Computed values

According to r2SCAN meta-GGA, Ba₂SrUO₆ in R-3 has a mean atomic volume of 17.4 Å³/atom.

According to r2SCAN+rVV10, C₁₆H₁₂Mn₃N₂O₁₆ in P-1 has a convex hull distance ΔE_hull of 145 meV/atom, a cohesive energy per atom of 5.29 eV/atom and a density ρ of 2.30 g/cm^3.